{"compound": "gas-phase ligand exchange TiCpCl3 + Al(CH3)3 → Ti(CH3)Cl3 + Al(CH3)2Cp", "method": "PW6B95-D3(BJ)//ωB97X-D3(BJ)", "remark": "not checked against measurements", "reaction enthalpy at 298 K [kJ/mol]": 98.1}
{"compound": "gas-phase proton-transfer reaction ScCl3 + PH3 → Sc(PH2)Cl2 + HCl", "method": "PW6B95-D3(BJ)//ωB97X-D3(BJ)", "remark": "the same calculation in ωB97M-V missed its lab check on transition metals' reaction enthalpies", "reaction enthalpy at 298 K [kJ/mol]": 156.1}
{"compound": "the gas-phase ligand exchange Ru(CH3)Cp(CO)2 + GeH4 → RuHCp(CO)2 + GeH3CH3", "method": "ωB97M-V//ωB97X-D3(BJ)", "remark": "not checked against measurements", "reaction enthalpy at 298 K [kJ/mol]": -56.4, "Gibbs energy of reaction at 100 °C and 1 bar [kJ/mol]": -63.7, "Gibbs energy of reaction at 200 °C and 1 bar [kJ/mol]": -65.7, "Gibbs energy of reaction at 300 °C and 1 bar [kJ/mol]": -67.7, "Gibbs energy of reaction at 400 °C and 1 bar [kJ/mol]": -69.7}
{"compound": "gas-phase proton-transfer reaction In(OH)Cl2 + H2O → In(OH)2Cl + HCl", "method": "ωB97M-V//ωB97X-D3(BJ)", "reaction enthalpy at 298 K [kJ/mol]": 79.6, "Gibbs energy of reaction at 100 °C and 1 bar [kJ/mol]": 83.2, "Gibbs energy of reaction at 200 °C and 1 bar [kJ/mol]": 83.9, "Gibbs energy of reaction at 300 °C and 1 bar [kJ/mol]": 84.4, "Gibbs energy of reaction at 400 °C and 1 bar [kJ/mol]": 84.8}
{"compound": "gas-phase ligand exchange MoO2F2 + (CH3)2NNH2 → MoO2(CH3N(CH3)NH)F + HF", "method": "PBE0-D3(BJ)//ωB97X-D3(BJ)", "remark": "the same calculation in ωB97M-V missed its lab check on transition metals' reaction enthalpies", "reaction enthalpy at 298 K [kJ/mol]": 0.9}
{"compound": "the gas-phase protolysis ZrH2Cl2 + H2 → ZrH3Cl + HCl", "method": "ωB97M-V//ωB97X-D3(BJ)", "remark": "this method missed its lab check on transition metals' reaction enthalpies", "reaction enthalpy at 298 K [kJ/mol]": 203.9, "Gibbs energy of reaction at 100 °C and 1 bar [kJ/mol]": 196.7, "Gibbs energy of reaction at 200 °C and 1 bar [kJ/mol]": 194.8, "Gibbs energy of reaction at 300 °C and 1 bar [kJ/mol]": 193.0, "Gibbs energy of reaction at 400 °C and 1 bar [kJ/mol]": 191.3}
{"compound": "the gas-phase protolysis Ta(CH3)3Cl2 + CH3C(O)OH → Ta(CH3C(O)O)(CH3)2Cl2 + CH4", "method": "PW6B95-D3(BJ)//ωB97X-D3(BJ)", "remark": "the same calculation in ωB97M-V missed its lab check on transition metals' reaction enthalpies", "reaction enthalpy at 298 K [kJ/mol]": -156.2}
{"compound": "gas-phase ligand-exchange reaction Al(C2H5)3 + SiCl(CH3)3 → Al(C2H5)2Cl + Si(CH2CH3)(CH3)3", "method": "PBE0-D3(BJ)//ωB97X-D3(BJ)", "remark": "not checked against measurements", "reaction enthalpy at 298 K [kJ/mol]": -67.1}
{"compound": "gas-phase ligand-exchange reaction ScHCl2 + BH3 → ScH2Cl + BH2Cl", "method": "ωB97M-V//ωB97X-D3(BJ)", "remark": "not checked against measurements", "reaction enthalpy at 298 K [kJ/mol]": 124.0, "Gibbs energy of reaction at 100 °C and 1 bar [kJ/mol]": 119.5, "Gibbs energy of reaction at 200 °C and 1 bar [kJ/mol]": 118.1, "Gibbs energy of reaction at 300 °C and 1 bar [kJ/mol]": 116.6, "Gibbs energy of reaction at 400 °C and 1 bar [kJ/mol]": 115.0}
{"compound": "gas-phase protolysis Ti(N(CH3)2)2Cl2 + HI → Ti(N(CH3)2)Cl2I + HN(CH3)2", "method": "PW6B95-D3(BJ)//ωB97X-D3(BJ)", "remark": "the same calculation in ωB97M-V missed its lab check on transition metals' reaction enthalpies", "reaction enthalpy at 298 K [kJ/mol]": -44.2}
{"compound": "the gas-phase ligand exchange WBr5 + SiH2Cl2 → WBr4Cl + SiH2BrCl", "method": "CCSD(T)//ωB97X-D3(BJ)", "remark": "not checked against measurements; strong spin-orbit coupling is left out", "reaction enthalpy at 298 K [kJ/mol]": 8.5}
{"compound": "gas-phase proton-transfer reaction RuOClF3 + HCl → RuOCl2F2 + HF", "method": "ωB97M-V//ωB97X-D3(BJ)", "remark": "this method missed its lab check on transition metals' reaction enthalpies", "reaction enthalpy at 298 K [kJ/mol]": -36.8, "Gibbs energy of reaction at 100 °C and 1 bar [kJ/mol]": -35.7, "Gibbs energy of reaction at 200 °C and 1 bar [kJ/mol]": -35.4, "Gibbs energy of reaction at 300 °C and 1 bar [kJ/mol]": -35.1, "Gibbs energy of reaction at 400 °C and 1 bar [kJ/mol]": -34.9}
{"compound": "gas-phase proton-transfer reaction WBr5 + N2H4 → W(NH2NH)Br4 + HBr", "method": "ωB97M-V//ωB97X-D3(BJ)", "remark": "this method missed its lab check on transition metals' reaction enthalpies; strong spin-orbit coupling is left out", "reaction enthalpy at 298 K [kJ/mol]": -56.6, "Gibbs energy of reaction at 100 °C and 1 bar [kJ/mol]": -49.7, "Gibbs energy of reaction at 200 °C and 1 bar [kJ/mol]": -48.1, "Gibbs energy of reaction at 300 °C and 1 bar [kJ/mol]": -46.8, "Gibbs energy of reaction at 400 °C and 1 bar [kJ/mol]": -45.6}
{"compound": "the gas-phase protolysis Ga(C2H5)3 + CH3C(O)OH → Ga(CH3C(O)O)(C2H5)2 + C2H6", "method": "CCSD(T)//ωB97X-D3(BJ)", "reaction enthalpy at 298 K [kJ/mol]": -170.3}
{"compound": "gas-phase ligand-exchange reaction MoH2Cl2 + BH3 → MoH3Cl + BH2Cl", "method": "CCSD(T)//ωB97X-D3(BJ)", "remark": "not checked against measurements", "reaction enthalpy at 298 K [kJ/mol]": 58.0}
{"compound": "gas-phase proton-transfer reaction MoF6 + HBr → MoBrF5 + HF", "method": "ωB97M-V//ωB97X-D3(BJ)", "remark": "this method missed its lab check on transition metals' reaction enthalpies", "reaction enthalpy at 298 K [kJ/mol]": 39.0, "Gibbs energy of reaction at 100 °C and 1 bar [kJ/mol]": 35.0, "Gibbs energy of reaction at 200 °C and 1 bar [kJ/mol]": 34.0, "Gibbs energy of reaction at 300 °C and 1 bar [kJ/mol]": 33.0, "Gibbs energy of reaction at 400 °C and 1 bar [kJ/mol]": 32.0}